Computed values

compound  symmetry  theory  result
ordered RuGa₀.₂Al₀.₈  P4/mmm  r²SCAN  real part ε1 of the complex permittivity for 633 nm light -3.7; imaginary part of the dielectric function at 633 nm 2.9
La₃Al₅O₁₂ garnet  -  r²SCAN  electron density-of-states effective mass 1.2 m₀; effective conduction band density of states (300 K) 3.3e+19 cm⁻³; energy distance from the lowest conduction band to the next 0.18 eV; hole eff. mass 2.3 m₀; density-of-states mass md* for holes 2.1 m₀; valence band effective density of states Nv at 300 K 7.9e+19 cm⁻³
In₃IBr₂  I4/mmm  r2SCAN+rVV10  5s-projected electron count per In site in the occupied bands 1.9; centre of gravity of the occupied In 5s states with respect to the top of the valence band -3.62 eV; 5p-projected electron count per In site in the occupied bands 0.9; 5p-projected electron count per I site in the occupied bands 5.1; centre of gravity of the occupied I 5p states with respect to the top of the valence band -3.29 eV; 4p-projected electron count per Br site in the occupied bands 5.3
Pd₃CuBe₂  P4/mmm  r²SCAN  width of the hyperbolic frequency range 0.00 eV; mean interband ε″ (800–2500 nm) 23
MoFe₂B₄  Immm  r²SCAN  electric field gradient Vzz at Mo 5.41 ×10²¹ V/m²; Mo quadrupolar asymmetry parameter ηQ 0.23; magnitude of CQ(Mo) 2.88 MHz; frequency of the uppermost Mo NQR line 0.853 MHz; electric field gradient Vzz at Fe -4.42 ×10²¹ V/m²; Fe quadrupolar asymmetry parameter ηQ 0.82
Cu₂PtAl  I4̄m2  r²SCAN  K0 184 GPa
NaMg2(SeO3)2(OH)  Pnma  r²SCAN  electron density-of-states effective mass 2.5 m₀; effective conduction band density of states (300 K) 1e+20 cm⁻³; energy distance from the lowest conduction band to the next 0.08 eV; hole eff. mass 9.5 m₀; density-of-states mass md* for holes 12 m₀; valence band effective density of states Nv at 300 K 1e+21 cm⁻³
Co5Pt  Cmmm  r²SCAN  interband part of Im ε(ω) at a photon energy of 0.5 eV 91; interband part of Im ε(ω) at a photon energy of 0.75 eV 74; interband part of Im ε(ω) at a photon energy of 1 eV 43; interband part of Im ε(ω) at a photon energy of 1.25 eV 32; interband part of Im ε(ω) at a photon energy of 1.5 eV 26; interband part of Im ε(ω) at a photon energy of 2 eV 22